Computed values

Calculations on AgLi4NBr2 in R-3m (cell parameters taken from NaLi4NBr2) with PBE0-1/3 (remark: without LO-TO splitting) yield a top optical phonon of 689 cm-1.

Calculations on 1T-vanadium diselenide in P-3m1 (uniaxial [0001] strain of -2%) with rVV10 (remark: without LO-TO splitting) yield a top optical phonon of 305 cm-1.

Calculations on PbSnS3 in C2/m with HSE (remark: without LO-TO splitting) yield a top optical phonon of 355 cm-1.

With PET-OMat-S (machine-learned potential), we obtain for CsAgBr2 in R-3m (remark: without LO-TO splitting) a top optical phonon of 109 cm-1.